According to r²SCAN+rVV10//rev-vdW-DF2, NH3 adsorbed on Mo(321) precovered with 7.2 Cl per nm² (1.11 nm² cell) (remark: the same calculation in rev-vdW-DF2 missed its lab check on clean surfaces) has an adsorption energy (negative if bound) of -1.30 eV and a change in adsorption energy from the clean surface (positive if weaker) of 0.00 eV.

At the RPBE on r²SCAN+rVV10 geometries level, a polar tetragonal (P4mm) PbZr0.5Ti0.5O3(001) slab between the (001) faces of two short-circuited chromium electrodes (16 cation planes thick, ending in (Zr,Ti)O2 below and PbO above, ordered alloy, bcc Cr strained to fit the film, abrupt single-domain model, polarized away from the top interface) (remark: the same calculation in HSE06 missed its lab check; sensitive to spin; carriers spilled into the film in r2SCAN+rVV10, so barriers and fields reflect a pinned band edge, not the interface; electrons in the film probably pin an interface's barrier) shows an electron barrier (interface that the polarization points away from) of 0.15 eV, an electron barrier (interface that the polarization points toward) of -0.09 eV, a hole barrier (interface that the polarization points away from) of 2.34 eV and a hole barrier (interface that the polarization points toward) of 2.58 eV.

At the HISS level, Au at the Ti position in antiferrodistortive STO (net spin 1 μB at charge 0 and 0 μB at charge -1) (remark: one charge is never the lowest (negative U); depends on the cell's size; may include a distortion of the host itself; such values missed their lab check) shows an emission width at 0 K (hole capture at charge -1) of 0.51 eV.

At the DD-PBE0 on HSE06 geometries level, P at the Si position paired with Al at the Si position in sinoite (disilicon dinitride oxide) (charge -1, spin 1/2, about C1 symmetry, nucleus: Al with 1 O at 1.78 Å and 3 N at 1.82 to 1.84 Å, part of the defect, 2.9 Å from the atom with the most spin) (remark: this charge is never the stable one) shows a quadrupole coupling eQVzz/h of ²⁷Al of 6.13 MHz and a net spin on the atom (in its Voronoi cell) of 0.001 electrons.

At the ωB97M-V/SMD//B3LYP-D4 level, the third transition state in the aqueous cleavage of the Si-O bond of Si(NH2)3-OSiH3 (a cluster model of silicon oxynitride) by HF with HCl (3 further explicit waters, etchant at 1 mol/L, its parts already together, associative path; at this point: H transfer) shows a Si-O Wiberg bond order (bond to the leaving group) of 0.58, an intrinsic atomic orbital charge on the central Si of 1.80 e and an intrinsic atomic orbital charge on the leaving O of -1.03 e.

At the rev-vdW-DF2 + harmonic transition-state theory level, outward diffusion of F at the Si-terminated ZrSi2(021) surface (axes c < a < b, 1.6 F atoms/nm², from its most stable site 2.58 to 5.16 Å deep to that up to 2.58 Å deep) (remark: not checked against measurements; the saddle leads to a state with a displaced host atom) shows a log10 of the rate constant in s⁻¹ (200 °C) of 9.4, a log10 of the rate constant in s⁻¹ (300 °C) of 10.0 and a log10 of the rate constant in s⁻¹ (400 °C) of 10.5.

At the harmonic transition-state theory on r²SCAN+rVV10//rev-vdW-DF2 level, the reaction Al(dmap)I* → AlI* + dmap* on Al/Cu-terminated η2-CuAl(001) (axes b < c < a) (dmap: 1-dimethylamino-2-propoxide) (remark: the same calculation in rev-vdW-DF2 missed its lab check on barriers; DFT didn't follow the whole path) shows a log10 of the forward rate constant in s⁻¹ (200 °C) of -1.3, a log10 of the forward rate constant in s⁻¹ (300 °C) of 1.1, a log10 of the forward rate constant in s⁻¹ (400 °C) of 2.9 and a log10 of the backward rate constant in s⁻¹ (300 °C, per site at unit coverages) of 6.7.

According to r²SCAN, aluminum arsenide (AlAs) (No. 216) (in tension along [210], other stresses relaxed) has a true tensile stress (at 1% tensile strain) of 1.03 GPa, a true tensile stress (at 2.5% tensile strain) of 2.54 GPa, a true tensile stress (at 5% tensile strain) of 5.04 GPa, a true tensile stress (at 7.5% tensile strain) of 7.35 GPa, a true tensile stress (at 10% tensile strain) of 9.56 GPa and a true tensile stress (at 12.5% tensile strain) of 11.5 GPa.

At the DD-PBE0 on HSE06 geometries level, a Hg substitutional in cubic diamond (carbon) (charge 0, spin 1, about C2v symmetry, nucleus: C with 3 C at 1.47 to 1.51 Å and 1 Hg at 1.91 Å, 3.14 Å from the atom with the most spin, mean of 2 alike) shows an isotropic ¹³C hyperfine coupling a of 4.78 MHz, an axial ¹³C hyperfine coupling b (A∥ = a + 2b) of 7.85 MHz and a net spin on the atom (in its Voronoi cell) of 0.133 electrons.

According to r²SCAN+rVV10//rev-vdW-DF2, Ir–acac bond scission in Ir(acac)(CO)2* yielding Ir(CO)2* + acac* on Ir(111) precovered by 23.0 B per nm² (1.61 nm² cell, acac: acetylacetonate) (remark: the same calculation in rev-vdW-DF2 missed its lab check on clean surfaces' barriers; the layer has a lower arrangement that the search missed; the search may have missed a lower arrangement of the layer; DFT didn't follow the whole path) has an activation barrier from the adsorbed reactant of 0.79 eV, an energy of the transition state relative to the gas-phase reactant of -2.04 eV and an energy of the transition state less that on the clean surface, both relative to the gas of 0.36 eV.

According to r²SCAN, Ni at an interstitial site in ordered Ga0.75Al0.25P (No. 215) (an ordered alloy) has a Bader charge of the Ni atom (defect charge +1) of 0.20 e and a Bader charge of the Ni atom (defect charge 0) of 0.00 e.

According to G0W0@ωB97X-D3(BJ)//ωB97X-D3(BJ), gaseous P(NH2)(NHtBu)2 (name: aminobis(tert-butylamino)phosphine) has a binding energy of occupied level 19 (counted from the highest, with levels of like energy grouped) of 18.3 eV and a binding energy of occupied level 20 (counted from the highest, with levels of like energy grouped) of 19.4 eV.

According to PBEsol ΔSCF on r²SCAN+rVV10 geometries, a C atom (bonded to H, N and C, and to Pt of the surface; one of 2 alike) of intact adsorbed pyridine on pristine platinum (111) substrate (coverage 0.94 per nm²) (remark: not checked against measurements) has a core-level C 1s binding-energy shift (relative to C bonded to H, N and C in gaseous pyridine, after adding the adsorbate-free surface's work function) of -0.57 eV.

At the harmonic transition-state theory on rev-vdW-DF2 level, the reaction Ni(C2H4)Cl* → NiCl* + C2H4* on Ni(111) (remark: this method missed its lab check on barriers) shows a log10 of the forward rate constant in s⁻¹ (200 °C) of 7.5, a log10 of the forward rate constant in s⁻¹ (300 °C) of 8.3, a log10 of the forward rate constant in s⁻¹ (400 °C) of 8.8 and a log10 of the backward rate constant in s⁻¹ (300 °C, per site at unit coverages) of 11.4.

According to HSE06, O at the N position paired with O at the N position in aluminum nitride (AlN) (charge +1, spin 1/2, about Cs symmetry, nucleus: N with 4 Al at 1.88 Å, 3.59 Å from the atom with the most spin) (remark: this charge is never the stable one) has a principal ¹⁴N hyperfine value (smallest in size) of 34.3 MHz, a principal ¹⁴N hyperfine value (middle in size) of 34.5 MHz, a principal ¹⁴N hyperfine value (largest in size) of 43.5 MHz and a core-polarization part of the isotropic ¹⁴N hyperfine coupling of -2.28 MHz.

At the r²SCAN+rVV10 level, polar o-Hf0.75Zr0.25O2 with 3.12% of the cations replaced by Ca and 1.56% of the O sites left vacant as compensation (stress-free, one quasi-random Hf23Zr8CaO63 cell, uniform polarization reversal with the polar and spacer layers swapping roles) (remark: not checked against measurements) shows an energy of the reversed state relative to the start, with the dopants left in place of 18.5 meV per formula unit and a spontaneous polarization (half the charge switched along c) of 49.5 μC/cm².

According to ωB97X-V, the transition state of the gas-phase ligand exchange RuCl2(CO)3 + Al(CH3)3 → Ru(CH3)Cl(CO)3 + Al(CH3)2Cl (singlet path, step 2 of 2) has a Al-Cl distance (bond that the reaction forms) of 2.13 Å and a Al-Cl Mayer bond order (bond that the reaction forms) of 1.09.

At the HSE06 on r²SCAN geometries level, an O atom (bonded to 4 Zn; 3.95 Å from the defect) at interstitial H (charge -1; as a hydroxyl; nearest metals Zn at 2.5 Å, Zn at 2.5 Å, In at 2.7 Å, In at 2.9 Å and Zn at 3.0 Å) in amorphous In-Zn oxide (In:Zn = 1:2) (remark: such values missed their lab check; a learned potential made the glass; it may ionize in a larger cell; metals trap two of the electrons, and in HSE06 such forms are almost never as stable as charge +1; includes a lasting rearrangement of the glass) shows a quadrupole coupling C_Q of ¹⁷O of 1.54 MHz.

According to HSE06 on r²SCAN geometries, an O atom (bonded to 3 Ga; 2.97 Å from the defect) at an O vacancy holding one H (charge +1; as H on metal; the missing O was bonded to 1 Ga and 3 Zn; nearest metals Zn at 1.9 Å, Zn at 1.9 Å, Ga at 2.4 Å, Zn at 3.0 Å and Ga at 3.4 Å) in amorphous In-Ga-Zn-O (In:Ga:Zn = 1:3:2) (remark: such values missed their lab check; a learned potential made the glass) has a quadrupole coupling C_Q of ¹⁷O of -4.02 MHz.

At the r²SCAN on HSE06 geometries level, Co at the Ti position in anatase (titania) (charge +1, spin 1, about Cs symmetry, nucleus: O with 1 Co at 1.80 Å and 2 Ti at 2.20 to 2.40 Å, 1.8 Å from the atom with the most spin) (remark: a lower, rearranged state exists; in a test radical the isotropic part was over 25% off the all-electron value) shows an isotropic ¹⁷O hyperfine coupling a of -46.4 MHz and an axial ¹⁷O hyperfine coupling b (A∥ = a + 2b) of -47.7 MHz.

According to HSE06 on r²SCAN geometries, the recoil ejection of HfCl3 from the surface of amorphous HfO2 with 6.7 OH per nm², then modified (added HCl: 5.0 per nm²) (kick along the outward normal to the group HfCl3 as a whole with ligands that it shared with its neighbours, which has 4 Hf-O and 1 Cl-Hf bonds to the surface and whose Hf lies 1.85 Å below the highest atom, 1.19 nm² cell at 0 K) (remark: not checked against measurements; a learned potential made the glass) has a frozen-atom removal energy (to take neutral HfCl3 far away with every atom frozen) of 13.72 eV.

According to GGA-PBEsol, Ni/1T-ZrS2 monolayer (single adatom) (remark: the same calculation in r2SCAN+rVV10 missed its lab check on barriers) has a hopping diffusion barrier in the easiest direction of 1.187 eV.

According to r²SCAN ΔSCF on r²SCAN+rVV10 geometries, an F atom (in F4Mo; bonded to Mo) of reacted MoF6 (split into F4Mo (on Al) and 2 × F (on Al)) on pristine aluminum (111) substrate (coverage 0.91 per nm²) (remark: its lab check passed, but had no case like this; other products may be lower) has a core-level F 1s binding energy (from the Fermi level, calibrated to one measured line) of 683.72 eV.

According to GGA-PBEsol, substitutional Au (W site) at the 1/2⟨111⟩ dislocation of edge character in tungsten (W) (No. 229) (Burgers vector 1/2⟨111⟩, line along ⟨112⟩, glide plane (110), one defect per 7.7 Å of line) has a distance from Au to its nearest atom (at the core) of 2.70 Å, a Löwdin charge of Au (at the core) of 0.57 e, a distance of its best site from the core's centre of 1.8 Å and an excess Voronoi volume of its best site in the clean core of 16.7 %.

At the r²SCAN+rVV10 level, O2 adsorbed on α-quartz SiO2(10-10) with 7.6 vicinal silanols per nm² (coverage 0.76 per nm², intact) (remark: this method missed its lab check) shows an adsorption energy (negative if bound) of -0.14 eV.

At the PBEsol ΔSCF on r²SCAN+rVV10 geometries level, a surface Si atom (bonded to Si and 4 Ti, and to Hf of the adsorbate; level with the adsorbate-free surface's top heavy atom; one of 2 alike) beside reacted HfCp(NMe2)3 (split into C6H18HfN3 (on Si and Ti) and C5H5 (on Ti)) on bare C54-phase TiSi2(001) (coverage 0.64 per nm²) (remark: its lab check passed, but had no case like this; the thin slab distorts; the surface is metastable, as it has a lower form; other products may be lower) shows a core-level Si 2p3/2 binding energy (from the Fermi level, calibrated to one measured line) of 98.98 eV and a core-level Si 2p3/2 binding-energy shift (relative to the substrate's own line) of -0.18 eV.

According to HSE06 ΔSCF on r²SCAN geometries, Cu on Ga's site next to Te on As's site in zinc-blende GaAs (F-43m) (charge -1, atom: Cu with 3 As at 2.34 Å and 1 Te at 2.56 Å, part of the defect) (remark: such values missed their lab check, which had only other elements; one k-point can split like atoms by about 0.3 eV) has a core-level Cu 2p binding-energy shift (relative to Cu on Ga's site at charge -2) of 0.41 eV.

According to r²SCAN with semicore states, a Ga atom (bonded to 4 O at 1.83 to 1.88 Å) (the lower in coupling of 2 such) in a-InGaO (In:Ga = 1:5) (defect-free, quenched sample 6) (remark: such values missed their lab check; a learned potential made the glass) has a quadrupole coupling C_Q of ⁷¹Ga of 14.1 MHz.

At the G0W0@ωB97X-D3(BJ)//ωB97X-D3(BJ) level, gaseous InCl2(OPh) (name: dichloro(phenoxo)indium) shows a binding energy of occupied level 1 (counted from the highest, with levels of like energy grouped) of 8.6 eV.

According to r²SCAN, an O atom (bonded to 4 Zn; 2.86 Å from the defect) at interstitial H (charge -1; as H on metal; nearest metals Zn at 1.7 Å, Zn at 1.8 Å, Zn at 2.8 Å, Zn at 3.3 Å and Zn at 3.4 Å) in amorphous Ga-Zn oxide (Ga:Zn = 1:5) (remark: such values missed their lab check; a learned potential made the glass; usually not the lowest form at this charge) has a quadrupole coupling C_Q of ¹⁷O of 2.31 MHz and a field-gradient asymmetry η of 0.26.

According to a collision-limit estimate on PBE0-D3(BJ), the gas-phase reaction Al(SiH3)Cl2 → AlCl2 + SiH3 (remark: not checked against measurements) has a log10 of an upper bound on the high-pressure rate constant in s⁻¹ (200 °C) of -13.6, a log10 of an upper bound on the high-pressure rate constant in s⁻¹ (300 °C) of -8.1 and a log10 of an upper bound on the high-pressure rate constant in s⁻¹ (400 °C) of -4.3.

According to r²SCAN+rVV10//rev-vdW-DF2, *CHNH2 → *CHNH + *H on NiAl(100) (Al-terminated) (remark: not checked against measurements) has a reaction energy (each species adsorbed separately) of -0.96 eV.